Calculations on an Al_{Hf}-N_{O} pair in polar orthorhombic hafnium oxide [Pca21, no. 29] (charge -1, spin 1/2, on the O site with 3 Hf at a mean 2.10 Å, about C1 symmetry, nucleus: O with 1 Al at 1.99 Å and 2 Hf at 2.01 to 2.12 Å, 2.63 Å from the atom with the most spin) with r²SCAN on HSE06 geometries (remark: the electron may be partly the host's own; the sign means little, as η is near 1) yield an electric quadrupole interaction constant eQV_zz/h of O-17 of 1.49 MHz. With DD-PBE0 on HSE06 geometries, we obtain for Ca on Al's site next to interstitial Cu in alpha-Al2O3 [R-3c] (charge +2, spin 1, about C1 symmetry, nucleus: O with 4 Al at 1.90 to 2.13 Å and 1 Cu at 1.92 Å, 1.92 Å from the atom with the most spin) (remark: the sign means little, as η is near 1) an electric quadrupole interaction constant eQV_zz/h of O-17 of -3.43 MHz.